First-principles data

We ran r2SCAN on K2ThCu2S4 [C2/m, monoclinic] (ε_biax = +1.5% in the (100) plane) and found that its first-shell K bond distance (max.) is 3.729 angstrom and its lattice strain perpendicular to the (100) planes is -0.773 %.

We ran r2SCAN on KNbO3 [Amm2] (+1.2% biaxial strain in the (001) plane) and found that its first-shell K bond distance (max.) is 2.966 angstrom and its lattice strain perpendicular to the (001) planes is -0.692 %.

When K3AlP2 [Ibam] (+1.6% biaxial strain in the (001) plane) is calculated with r2SCAN, the first-shell K bond distance (max.) is 3.898 angstrom and the lattice strain perpendicular to the (001) planes is -0.715 %.

We ran HSE06 on RbKPdBr4 [Pmmm, orthorhombic] (at a pressure of 6 GPa) and found that its first-shell K bond distance (max.) is 3.150 angstrom and its dilatation ΔV/V is -24.28 %.

When Rb2K2SeS [Pmn21, orthorhombic] (ε_biax = +1% in the (010) plane) is calculated with r2SCAN, the first-shell K bond distance (max.) is 3.307 angstrom and the lattice strain perpendicular to the (010) planes is -0.891 %.

We ran r2SCAN on K2PtS2 [Cmc21, orthorhombic] (at a pressure of 3 GPa) and found that its first-shell K bond distance (max.) is 4.089 angstrom and its dilatation ΔV/V is -6.615 %.

When Rb3KI4 [Cmmm] is calculated with r2SCAN, the first-shell K bond distance (max.) is 3.608 angstrom.

We ran r2SCAN on K2Li2TiSe4 [C222, orthorhombic] and found that its first-shell K bond distance (max.) is 3.966 angstrom.

We ran r2SCAN on KNa2ZnH5 [Immm, orthorhombic] (ε_biax = -1.5% in the (001) plane) and found that its first-shell K bond distance (max.) is 2.847 angstrom and its lattice strain perpendicular to the (001) planes is 0.701 %.

We ran r2SCAN on KGaSe2 [C2/c] (+2.4% biaxial strain in the (001) plane) and found that its first-shell K bond distance (max.) is 3.630 angstrom and its lattice strain perpendicular to the (001) planes is -0.781 %.

We ran r2SCAN on KTl2TaO4 [Cm, monoclinic] (ε_biax = -1.5% in the (001) plane) and found that its first-shell K bond distance (max.) is 2.741 angstrom and its lattice strain perpendicular to the (001) planes is 0.862 %.